We ran r²SCAN+rVV10 on Ge₃S₂Se₄ in P3̄m1 and found that its ρ is 5.034 g/cm3, its average nearest-neighbor distance is 2.507 Å, its a-axis lattice constant is 3.534 Å and its average nearest-neighbor distance at the 6-coordinate Ge site is 2.507 Å. We ran r²SCAN on AgAuAlGaSe₄ in I4̄ and found that its ρ is 6.070 g/cm3, its average nearest-neighbor distance is 2.464 Å, its a-axis lattice constant is 5.960 Å, its lattice parameter c is 11.05 Å, its average bond length from Ga to its 4 closest atoms is 2.425 Å and its average bond length from Al to its 4 closest atoms is 2.403 Å. When SnGeS₂ in Cm is calculated with GGA-PBEsol, the ρ is 4.940 g/cm3, the average nearest-neighbor distance is 2.622 Å, the a-axis lattice constant is 6.857 Å, the cell length b is 3.904 Å, the lattice parameter c is 6.795 Å and the angle between the a and c axes of the conventional cell is 109.2 deg. When Ge₃Sn₃C₂ in R3m is calculated with r²SCAN, the ρ is 6.123 g/cm3, the average nearest-neighbor distance is 2.248 Å, the a-axis lattice constant is 3.448 Å, the lattice parameter c is 47.25 Å and the average nearest-neighbor distance at the 4-coordinate Sn site is 2.980 Å. When W₂MnRu intermetallic in Fm3̄m is calculated with r²SCAN, the ρ is 15.05 g/cm3, the average nearest-neighbor distance is 2.657 Å, the a-axis lattice constant is 6.137 Å and the average nearest-neighbor distance at the 8-coordinate W site is 2.657 Å. When post-perovskite MgGeO₃ in Cmcm is calculated with HSE, the ρ is 5.309 g/cm3, the average nearest-neighbor distance is 1.924 Å, the a-axis lattice constant is 2.805 Å, the cell length b is 9.337 Å, the lattice parameter c is 6.923 Å and the average nearest-neighbor distance at the 6-coordinate Ge site is 1.900 Å. In experiments on MgGeO3 (ilmenite, R-3), the density is 4.97 g/cm³. We ran r²SCAN on TiCu₂Ir intermetallic in Fm3̄m and found that its ρ is 11.55 g/cm3, its average nearest-neighbor distance is 2.579 Å, its a-axis lattice constant is 5.955 Å and its average nearest-neighbor distance at the 8-coordinate Ir site is 2.579 Å. We ran r²SCAN on A15 V₃Sn (+1% biaxial strain in the (001) plane) and found that its ρ is 7.429 g/cm3, its average nearest-neighbor distance is 2.520 Å, its shortest Sn–neighbor distance in the first coordination shell is 2.754 Å, its longest Sn–neighbour distance in the first coordination sphere is 2.775 Å and its (001) out-of-plane strain is -1.006 %. We ran r²SCAN on In2GaP3 in Cmc21 and found that its ρ is 4.556 g/cm3, its average nearest-neighbor distance is 2.456 Å, its a-axis lattice constant is 4.050 Å, its cell length b is 21.17 Å, its lattice parameter c is 6.671 Å and its average nearest-neighbor distance at the 4-coordinate P site is 2.494 Å. When the calcium magnesium silver selenide CaMgAg₄Se₈ in I4̄ is calculated with r²SCAN, the ρ is 5.705 g/cm3, the average nearest-neighbor distance is 2.561 Å, the a-axis lattice constant is 7.266 Å, the lattice parameter c is 12.43 Å, the average bond length from Ca to its 8 closest atoms is 3.055 Å and the average bond length from Mg to its 8 closest atoms is 2.905 Å. We ran r²SCAN on ZnGa2SiN4 in I-42m and found that its ρ is 5.562 g/cm3, its average nearest-neighbor distance is 1.835 Å, its a-axis lattice constant is 4.473 Å, its lattice parameter c is 8.623 Å and its average nearest-neighbor distance at the 4-coordinate Si site is 1.751 Å. When AlSbAs₂ in Cm is calculated with GGA-PBEsol, the ρ is 5.638 g/cm3, the average nearest-neighbor distance is 2.573 Å, the a-axis lattice constant is 7.184 Å, the cell length b is 3.806 Å, the lattice parameter c is 7.123 Å and the angle between the a and c axes of the conventional cell is 115.4 deg. We ran r²SCAN on Sr₂IrRhIn₄ intermetallic in Amm2 and found that its ρ is 7.973 g/cm3, its average nearest-neighbor distance is 2.848 Å, its a-axis lattice constant is 7.948 Å, its cell length b is 4.412 Å, its lattice parameter c is 11.04 Å and its average nearest-neighbor distance at the 9-coordinate Rh site is 2.928 Å. When the titanium palladium silicide Ti₂PdSi₂ in P4/mbm is calculated with r²SCAN, the ρ is 5.830 g/cm3, the average nearest-neighbor distance is 2.450 Å, the a-axis lattice constant is 6.239 Å, the lattice parameter c is 3.780 Å and the average nearest-neighbor distance at the 4-coordinate Pd site is 2.441 Å. We ran r²SCAN on A15 Nb₃Si in Pm3̄n (+1% biaxial strain in the (001) plane) and found that its ρ is 7.597 g/cm3, its average nearest-neighbor distance is 2.616 Å, its shortest Si–neighbor distance in the first coordination shell is 2.845 Å, its longest Si–neighbour distance in the first coordination sphere is 2.872 Å and its (001) out-of-plane strain is -0.784 %. In experiments on unstrained Nb3Si (hexagonal), the density is 7.8 g/cm³. We ran r²SCAN on Ga3Al3N2Sb4 in P3m1 and found that its ρ is 4.859 g/cm3, its average nearest-neighbor distance is 2.308 Å, its a-axis lattice constant is 3.989 Å, its lattice parameter c is 19.96 Å and its average nearest-neighbor distance at the 4-coordinate N site is 2.230 Å. When Zn₂CdGe₃As₆ in C2 is calculated with r²SCAN, the ρ is 5.372 g/cm3, the average nearest-neighbor distance is 2.454 Å, the a-axis lattice constant is 12.93 Å, the cell length b is 5.684 Å, the lattice parameter c is 8.129 Å and the angle between the a and c axes of the conventional cell is 109.6 deg. When the cadmium magnesium oxide CdMgO₂ in P4/mmm is calculated with r²SCAN, the ρ is 6.058 g/cm3, the average nearest-neighbor distance is 2.261 Å, the a-axis lattice constant is 3.197 Å, the lattice parameter c is 4.524 Å and the average nearest-neighbor distance at the 6-coordinate O site is 2.261 Å. We ran GGA-PBEsol on Ga₂Al₃BN₂As₄ in Cm and found that its ρ is 4.479 g/cm3, its average nearest-neighbor distance is 2.061 Å, its a-axis lattice constant is 19.03 Å, its cell length b is 3.598 Å, its lattice parameter c is 6.407 Å and its angle between the a and c axes of the conventional cell is 109.2 deg. When the nickel platinum antimonide NiPtSb₂ in P3̄m1 is calculated with r²SCAN, the ρ is 10.88 g/cm3, the average nearest-neighbor distance is 2.649 Å, the a-axis lattice constant is 4.061 Å, the lattice parameter c is 5.312 Å and the average nearest-neighbor distance at the 6-coordinate Sb site is 2.696 Å. When CaIr₂SiP in I4mm is calculated with r²SCAN, the ρ is 9.943 g/cm3, the average nearest-neighbor distance is 2.525 Å, the a-axis lattice constant is 4.038 Å, the lattice parameter c is 9.908 Å and the average nearest-neighbor distance at the 4-coordinate Ir site is 2.386 Å. We ran GGA-PBEsol on the scandium indium cadmium selenide ScInCdSe₃ in Cmcm and found that its ρ is 5.724 g/cm3, its average nearest-neighbor distance is 2.693 Å, its a-axis lattice constant is 3.986 Å, its cell length b is 14.02 Å, its lattice parameter c is 10.57 Å and its average nearest-neighbor distance at the 4-coordinate Cd site is 2.604 Å. We ran r²SCAN on the zinc scandium selenide ZnScSe₂ in R3̄m and found that its ρ is 5.433 g/cm3, its average nearest-neighbor distance is 2.737 Å, its a-axis lattice constant is 3.770 Å, its lattice parameter c is 19.99 Å and its average nearest-neighbor distance at the 6-coordinate Zn site is 2.749 Å. We ran HSE on K₅PS in P4/mmm and found that its ρ is 1.886 g/cm3, its average nearest-neighbor distance is 3.283 Å, its a-axis lattice constant is 5.356 Å, its lattice parameter c is 7.933 Å and its first-shell ⟨d⟩ at the K site is 3.563 Å.